First-principles data

[transition-state theory on PBEsol] single Ru adatom on one layer of pseudomorphic Co on Cu(111) (remark: not checked against measurements; the added element's arrangement is assumed; only a scale, as the barrier is under 3 kT): rate per path of hopping in the easiest direction (100 °C) = 1.5e+11 s⁻¹, rate per path of hopping in the easiest direction (250 °C) = 3.3e+11 s⁻¹, rate per path of hopping in the easiest direction (400 °C) = 5e+11 s⁻¹